[HSE06 on r2SCAN geometries] amorphous InZnO_x (In/Zn = 2/1), O atom (bonded to 1 In and 3 Zn; 3.87 Å from the defect) at interstitial H (charge -1; as a hydroxyl; nearest metals Zn at 2.5 Å, In at 2.5 Å, Zn at 2.5 Å, In at 2.9 Å and Zn at 3.1 Å) (remark: such values missed their lab check; a learned potential made the glass; it may ionize in a larger cell; metals trap two of the electrons, and in HSE06 such forms are almost never as stable as charge +1): ¹⁷O NMR quadrupolar coupling parameter C_Q = 2.08 MHz
[r2SCAN+rVV10] α-cristobalite SiO2(101) surface with 4.9 single silanol groups per nm², band of the Si-O stretch of OH bonded to Si (mixed with the bend of OH bonded to Si; motion of the slab's own bonds; the higher in wavenumber of 2 such; 2 modes per cell) at the reacting site before the step O-SiMe3* + AlMe2(OiPr) → O-AlMe(OiPr)* + SiMe4 (earlier: SiMe3(NMe2) binds at O-H and loses NMe2 as HNMe2), 1.6 nm² surface cell (remark: not checked against measurements): absolute IR intensity A per cell (E-field perpendicular to the surface) = 11 km/mol
[HSE06] bixbyite yttrium sesquioxide, Ge_{Y}–Ge_{Y} center, global-minimum configuration found for each charge state (remark: not checked against measurements): transition level ε(0/2-) measured from the VBM = 4.16 eV, pressure dependence of the (0/-2) level above E_V, d(E_T − E_V)/dP = 47 meV/GPa, shift per unit pressure of the (0/-2) trap depth measured from the conduction band edge, E_C − E_T = -18 meV/GPa
[HSE06 ΔSCF on r2SCAN+rVV10 geometries] bare β-Si3N4(0001), C atom (bonded to H and 2 C, and to Si of the surface) of intact adsorbed Ru(EtCp)2, coverage 0.67 per nm² (remark: its lab check passed, but had no case like this; the surface is metastable, as it has a lower form; partly dissociated, with a bond stretched by over 18%): C 1s BE (vs. E_vac of the adsorbate-free surface, one-point calibration to experiment) = 289.62 eV
[rev-vdW-DF2] a single Zr adatom on bare θ-TaN(0001), ending in Ta (remark: the same calculation in r2SCAN+rVV10 missed its lab check on metal adatoms): ΔE_ads from the free atom (negative = exothermic) = -6.253 eV
[HSE06 on r2SCAN+rVV10 geometries] co-substituted layered hexagonal Al0.75Sc0.25N (no buckling allowed) with Si at a cation fraction of 4.17% and C at an anion fraction of 4.17%, fully relaxed, single Al34Sc12Si2C2N46 SQS (remark: this method missed its lab check): calculated energy gap (counting any defect levels) = 2.92 eV
[ωB97M-V//ωB97X-D3(BJ)] the gas-phase ligand exchange WO2Cl2 + SiH2I2 → WO2ClI + SiH2ClI (remark: not checked against measurements): heat of reaction ΔH at 298 K = -8.5 kJ/mol, ΔG of reaction at 100 °C and 1 bar = -12.8 kJ/mol, ΔG of reaction at 200 °C and 1 bar = -14.0 kJ/mol, ΔG of reaction at 300 °C and 1 bar = -15.1 kJ/mol, ΔG of reaction at 400 °C and 1 bar = -16.2 kJ/mol
[r2SCAN] wurtzite Al0.75Sc0.25N with As on 2.08% of the anion sites, stress-free, one quasi-random Al36Sc12N47As cell, uniform polarization reversal through the layered hexagonal structure (remark: not checked against measurements): energy barrier to polarisation reversal, ΔE_b = 173.6 meV per formula unit, energy of the switched state referenced to the as-built state, dopants staying on the same sites = 16.3 meV per formula unit, spontaneous polarization P_s (half the switched charge along c) = 113.5 μC cm⁻²
[a mean-field microkinetic model on rev-vdW-DF2 (worse than guessing on published processes)] Rh(EtCp)(chd)/purge/O3/purge/H2/purge sequence for thermal ALD of Rh on Rh(211), doses: 10 Pa for 2 s then 100 Pa for 10 s then 100 Pa for 10 s, with 5 s purges, chd: 1,3-cyclohexadiene (remark: this model missed its lab check; every site acts as a step edge in the model; the precursor already loosens a ligand as it lands; the model has no sink for the precursor's carbon, so any that stays limits growth; saturation is unsure, as dense layers rebuild the surface; no growth of Rh; that may be false, as this functional puts deposition too far uphill): net GPC (Rh, 100 °C) = 0.017 atoms/nm²
[HSE06-D3(BJ)//r2SCAN+rVV10] HfF4(100) with one added HfF4 unit, reaction Hf(NMe2)* + F* + HNMe2(g) → Hf(NMe2)2* + HF(g) at the added Hf atom (originally bonded to 6 F), 1.52 nm² supercell (remark: not checked against measurements): reaction energy of the ligand's uptake = 1.05 eV
[HSE06] A-lanthanum sesquioxide, Ge_{La}–Si_{La} center, charge +1, spin 1/2, about C1 symmetry, nucleus: O with 5 La at 2.42 to 2.81 Å, 3.3 Å from the atom with the most spin, mean of 2 alike (remark: this charge is never the stable one): smallest-magnitude principal value of the ¹⁷O hyperfine tensor = -6.76 MHz, intermediate-magnitude principal value of the ¹⁷O hyperfine tensor = -6.81 MHz, ¹⁷O A-tensor eigenvalue of largest magnitude = -18.7 MHz, core-polarization contribution to the ¹⁷O isotropic hyperfine coupling constant = 3.26 MHz
[unimolecular rate theory on ωB97M(2)//PBE0-D3(BJ)] gaseous BH2N(C(CH3)(NCH(CH3)2))(CH(CH3)2), 10 Pa partial pressure, N2 buffer gas at 100 Pa (remark: the same calculation in ωB97M-V missed its lab check on main-group rates; faster routes may be missing): upper-limit log10 k_tot (k_tot in s⁻¹), single-step unimolecular dissociation, all channels, 300 °C = -2.7, upper-limit log10 k_tot (k_tot in s⁻¹), single-step unimolecular dissociation, all channels, 400 °C = 0.5
[HSE06] an N vacancy with added 2 H near the interface of Si3N4 on Si(001), 0.3 Å into the amorphous Si3N4 from interface 1 (remark: one site in one model; the defect moves or rebonds away from this site; not checked against measurements): binding energy (positive if bound) relative to 2 separate atoms of interstitial H 4.3 Å into the amorphous Si3N4 (Fermi level at mid-gap of Si) = 3.02 eV, binding energy (positive if bound) relative to 2 separate atoms of interstitial H 4.3 Å into the amorphous Si3N4 (Fermi level at the CBM of Si) = 3.19 eV
[r2SCAN+rVV10] shorted capacitor with a tetragonal BaTiO3 (001) ferroelectric layer (P4mm) on SrRuO3(001) and under SrMoO3(001), each electrode SrO-terminated at the film, 17 cation planes thick, ending in TiO2, cubic perovskite SrRuO3 and cubic perovskite SrMoO3 strained to fit the film, abrupt single-domain model, polarized away from the top interface, planes counted from the interface that the polarization points away from (remark: not checked against measurements): layer-resolved density of states at E_F for cation layer 1 = 0.075 per eV per cation, layer-resolved density of states at E_F for cation layer 2 = 0.0011 per eV per cation, layer-resolved density of states at E_F for cation layer 3 = 0.0040 per eV per cation, layer-resolved density of states at E_F for cation layer 4 = 4.8e-05 per eV per cation, layer-resolved density of states at E_F for cation layer 5 = 0.00025 per eV per cation, layer-resolved density of states at E_F for cation layer 6 = 2.9e-06 per eV per cation
[RPBE on r2SCAN geometries] hexagonal TaSi2 (tantalum disilicide) [P6222, hexagonal], dissolved Cd, chemical potentials bounded by the elemental phases or spontaneous vacancy formation, competing compounds not considered (remark: not checked against measurements): Ta-rich equilibrium activation enthalpy of interstitial diffusion, with its most stable site as the zero of energy = 5.79 eV, Si-rich equilibrium activation enthalpy of interstitial diffusion, with its most stable site as the zero of energy = 5.12 eV
[HSE06 ΔSCF] SiO2/4H-SiC (polar faces), C atom (bonded to 3 Si at 1.77 to 1.78 Å; 2.1 Å from the defect's centre; 5.9 Å into the 4H-SiC from the interface at the C face (000-1) of 4H-SiC) at a Si vacancy (charge -3; spin moment 1 μB; 3.8 Å into the 4H-SiC from the interface at the C face (000-1) of 4H-SiC) in a stack (remark: atoms' shifts narrowly missed their lab check; one small model of the interface; the mean of any spin-split line): C 1s CLS vs. the same atom with the defect absent = -3.14 eV
[r2SCAN-D4/SMD//B3LYP-D4 with no outer waters and a literature proton hydration energy] acid ionization of [Au(C2H3N3)(H2O)3]³⁺ in water to H⁺ and the conjugate base [Au(C2H3N3)(OH)(H2O)2]²⁺, ligand, in any protonation state: 1,2,4-triazole (remark: the same calculation in ωB97M-V/SMD missed its lab check; the method's mean absolute error on like measurements is 4.0 log units): −log K_a at 25 °C = -16.9
[r2SCAN] PtAl2 [Fm-3m], Sc migration by the vacancy mechanism, on Al's site, paired with a vacancy of Al (remark: this method missed its lab check): E_a for diffusion at constant c_v = 0.82 eV
[optB88-vdW on rev-vdW-DF2 geometries] bare Pt(111), ordered monolayer of the carboxylic acid C13H26O2 (R-COOH → RCOO* + ½ H2, R = dodecyl), 3.75 molecules per nm², 1 per cell (remark: not checked against measurements): average reaction energy per adsorbate (uncoated surface and gas as reference, negative = favourable) = -1.68 eV
[r2SCAN+rVV10] Ge(110), with one H on each top Ge atom, etch step Br2(g) → Br (on a further Ge) + Br (on the site's own Ge), with the surface's Ge-Ge and Ge-Ge parted, and Ge-H formed (the first reaction of Br2 near the Ge-Ge chain bond of (*Ge)(*GeH)2GeH), 1.36 nm² cell (remark: its k-points omit Γ, so the gap may be too wide): position of the slab's highest filled level prior to reaction, with the vacuum level set to zero = -4.97 eV, position of the slab's lowest empty level prior to reaction, with the vacuum level set to zero = -2.84 eV
[rev-vdW-DF2] bare anatase TiO2(101), band of the symmetric Mo-O stretch of O bonded to Mo and Ti (one mode per cell) at the reacting site after the step MoO2Cl* → MoO2* + Cl* (earlier: MoO2Cl2 dissociates at its bond to Cl), 1.2 nm² cell (remark: the product may have lower forms): mean internuclear distance r of the bonds taking part in the stretch = 1.807 angstrom
[LAK on r2SCAN geometries] amorphous Ga-Zn oxide (Ga:Zn = 1:1), O atom (bonded to 3 Ga; 2.62 Å from the defect) at an O vacancy holding two H (charge 0; as two H on metals; the missing O was bonded to 2 Ga and 1 Zn; nearest metals Ga at 1.8 Å, Zn at 2.0 Å, Zn at 3.0 Å, Zn at 3.1 Å and Ga at 3.2 Å) (remark: such values missed their lab check; a learned potential made the glass; includes a lasting rearrangement of the glass): ¹⁷O NMR quadrupolar coupling parameter C_Q = 4.38 MHz
[r2SCAN] rhombohedral perovskite lanthanum aluminium oxide, Cu_{Al} defect, μ_tot(q = 0) = 2 μB, μ_tot(q = -1) = 1 μB (remark: such values missed their lab check): emission linewidth at 0 K for electron capture by the 0 charge state = 0.52 eV, free-to-bound emission linewidth at 0 K (hole capture in charge state -1) = 0.48 eV
[RPBE//r2SCAN+rVV10] bare tetragonal W2N(001), of the β-Mo2N type, etch step *W + *NH2 + HF(g) → *W-F + NH3(g) (HF turning NH2 into NH3; once the site has reacted with 2 HF), 1.46 nm² supercell (remark: not checked against measurements; a better way to the gas may need less; a higher saddle may lie on the way; its electronic state is in doubt; the surface is metastable, as it has a lower form): overall activation energy with desorption included, taken as the largest climb from any state to a later one = 1.30 eV